Q: What does optB88-vdW//rev-vdW-DF2 give for the reaction Rh(MeCp)(chd)* → Rh(cyclo[CH2CHCHCHCHCH])(MeCp)* + H* on Rh(100) (chd: 1,3-cyclohexadiene) (remark: the same calculation in rev-vdW-DF2 missed its lab check; a lower path, on which other bonds change too, may exist)?
A: The saddle-point energy with respect to the gaseous reactant is -0.83 eV.

Task: estimate the r2SCAN+rVV10 result for the reaction Si-O + HCl → Si-Cl + H-O of one molecule with one Si-O bond in BPSG with an atomic ratio B:P:Si = 3:2:14 (modeled as Si28B6P4O75) (at one 1.6 Å bond picked as typical, with the attacked Si bonded to 4 O, and the leaving O to 2 Si at an angle of 138° to the bond) (remark: barely checked against measurements; the glass is a bond-switching model; probably about 0.2 eV too low, to judge by coupled cluster on molecules; the attacked bond doesn't fully break).
Answer: barrier height ΔE‡ relative to the infinitely separated molecule and glass 1.54 eV and reaction barrier measured from the molecule's most stable state beside the bond 2.00 eV